[r2SCAN ΔSCF on r2SCAN+rVV10 geometries] hydroxyl-terminated wurtzite ZnO(0001) with bridging OH at a surface density of 5.6 nm⁻², surface Zn atom (bonded to 3 O, and to O of the adsorbate; 1.3 Å below the adsorbate-free surface's top heavy atom) beside the adsorbed product of the step O-ZnEt* + H2O2 → O-Zn(OEt)* + H2O (earlier: ZnEt2 binds at O-H and loses Et as C2H6), coverage 0.92 per nm² (remark: its lab check passed, but had no case like this; the slab has an unscreened polarization field; the slab's own field lowers the top's lines by roughly 0.2 eV against the substrate's; the product may have lower forms): Zn 2p3/2 core-level shift with respect to the substrate line = 0.20 eV, Zn 2p3/2 initial-state shift vs. the substrate line = 0.08 eV